{"compound": "Ti2Ni2Al", "space_group": "P4/mbm", "system": "Co substituting for Ni, 1 in 12", "method": "HSE12s", "electronic density of states near the Fermi level (within about 0.4 eV) [states/eV per atom]": 0.461}
{"compound": "monoclinic VSnPt2Se8", "space_group": "C2/m", "method": "BEEF-vdW", "electronic density of states near the Fermi level (within about 0.4 eV) [states/eV per atom]": 0.474, "highest spin moment of any atom [Bohr magnetons]": 1.595}
{"compound": "triclinic Sr2CaIn2As4", "space_group": "P-1", "system": "neutral O_i defect, 36-atom simulation cell, with respect to the elemental phases", "method": "AM05", "remark": "doubtful: it includes the strain energy of another functional's geometry", "formation energy E_f [eV]": -1.99}
{"compound": "monoclinic InGa3AlSb5", "space_group": "Cm", "system": "(010) surface plane, thickness t = 8.8 Å", "method": "GAM", "remark": "doubtful: it includes the strain energy of another functional's geometry", "γ_surf [J/m2]": 0.37}
{"compound": "monoclinic Cd5HgS3Se3", "space_group": "Cm", "system": "Zn_Cd defect (site 1 of 5), sublattice concentration 1/15", "method": "DFT-PBEsol", "substitutional energy [eV]": -0.27}
{"compound": "tetragonal Cs2SbOF5", "space_group": "I4mm", "system": "(100) surface plane, thickness t = 9.5 Å", "method": "DFT (r2SCAN)", "calculated minimum vertical band gap [eV]": 3.888}
{"compound": "wolframite-type InVO4", "space_group": "P2/c", "system": "Zn substituting for In, 1 in 4", "method": "DFT (r2SCAN)", "total spin magnetic moment of the cell [Bohr magnetons]": 1, "highest spin moment of any atom [Bohr magnetons]": 0.155}
{"compound": "tetragonal BaZrN2", "space_group": "P4/nmm", "system": "(100) surface plane, thickness t = 6.2 Å", "method": "hybrid DFT (HSE06)", "γ_surf [J/m2]": 1.14}
{"compound": "Al6C3N2", "space_group": "R-3m", "system": "V substituting for Al (next to 1 N), 1 in 24", "method": "DFT-PBEsol", "remark": "doubtful: the moment doesn't fit the electron count, so bands are partly filled on this k-mesh", "calculated HOMO-LUMO gap [eV]": 0.000}
{"compound": "monoclinic TiTa2W8", "space_group": "C2/m", "method": "DFT (r2SCAN)", "atomic volume [Å^3/atom]": 16.2}
{"compound": "W2Mo7Pt3", "space_group": "Pm", "system": "Ta substituting for W (site 2 of 2), 1 in 4", "method": "r2SCAN+SOC", "remark": "doubtful: it includes the strain energy of another functional's geometry", "substitutional energy [eV]": -0.60}
{"compound": "half-Heusler MgPdSb", "space_group": "F-43m", "system": "(110) surface plane, thickness t = 19.9 Å", "method": "DFT (r2SCAN)", "work function [eV]": 4.43}
{"compound": "L12-ordered CoPt3", "system": "Rh_Co defect, sublattice concentration 1/8", "method": "optB88-vdW", "remark": "doubtful: it includes the strain energy of another functional's geometry", "substitutional energy [eV]": 0.16}
{"compound": "orthorhombic yttrium scandate (YScO3)", "space_group": "Imma", "system": "Ba_Y defect, sublattice concentration 1/6", "experimental value": "YScO3 (phase not stated): band gap = 5.8 eV (film, co-sputtered on Ge)", "method": "HSE12s", "calculated largest eigenvalue gap in the neighborhood of the Fermi level [eV]": 3.823, "calculated HOMO-LUMO gap [eV]": 1.829, "total spin magnetic moment of the cell [Bohr magnetons]": 1, "highest spin moment of any atom [Bohr magnetons]": 0.698}
{"compound": "Sc5Si2Te2", "system": "slab model of the (001) surface, ca. 11 Å thick, in the ordered crystal's own setting, outermost Sc sites occupied by Y", "method": "hybrid DFT (HSE06)", "electronic density of states near the Fermi level (within about 0.2 eV) [states/eV per atom]": 0.615}
{"compound": "monoclinic K3NaAu2Bi2", "space_group": "Pm", "method": "hybrid DFT (HSE06)", "heat of formation [eV/atom]": -0.45}
{"compound": "tetragonal Cs2CaCl2I2", "space_group": "I4/mmm", "system": "(100) surface plane, thickness t = 13.5 Å", "method": "hybrid DFT (HSE06)", "mean distance to the closest neighbouring atom [Å]": 3.116, "separation of the film's two opposite outermost atomic planes [Å]": 11.27, "shortest interatomic distance [Å]": 2.677}
{"compound": "tetragonal Ni8P", "space_group": "I4/mmm", "method": "DFT (r2SCAN)", "electronic density of states near the Fermi level (within about 0.2 eV) [states/eV per atom]": 0.880, "spin polarisation near the Fermi level [%]": -51.83, "highest spin moment of any atom [Bohr magnetons]": 0.595}
{"compound": "cubic SrPd4In", "space_group": "F-43m", "system": "neutral Pd_Sr defect, 24-atom simulation cell, with respect to the elemental phases", "method": "DFT-PBEsol", "formation energy E_f [eV]": 2.38}
{"compound": "Au2ZnAt4", "space_group": "P-42m", "system": "Mg substituting for Au, 1 in 8", "method": "DFT-PBEsol", "unit-cell parameter a [Å]": 6.489, "lattice parameter c [Å]": 6.136, "mean distance between the dopant and its 4 nearest neighbours [Å]": 2.868, "relative change in mean atomic volume [%]": 2.038}
{"compound": "LaNi2Ga", "space_group": "R-3m", "system": "(10-10) surface, 12.0 Å film", "method": "DFT-PBEsol", "γ_surf [J/m2]": 1.66}
{"compound": "rhombohedral K2Na2HgAs2", "space_group": "R-3m", "method": "r2SCAN+D4+SOC", "mh* (harmonic average over directions) [m₀]": 1.133}
{"compound": "orthorhombic Ca4N2Se", "space_group": "Cmcm", "system": "Br_Se defect, sublattice concentration 1/4", "method": "hybrid DFT (HSE06)", "calculated largest eigenvalue gap in the neighborhood of the Fermi level [eV]": 0.837, "calculated HOMO-LUMO gap [eV]": 0.100, "total spin magnetic moment of the cell [Bohr magnetons]": 1, "highest spin moment of any atom [Bohr magnetons]": 0.076}
{"compound": "P4N6O", "space_group": "Pnnm", "system": "Sb substituting for N (3-fold site), 1 in 24", "method": "r2SCAN+rVV10", "calculated largest eigenvalue gap in the neighborhood of the Fermi level [eV]": 3.237, "calculated HOMO-LUMO gap [eV]": 3.237}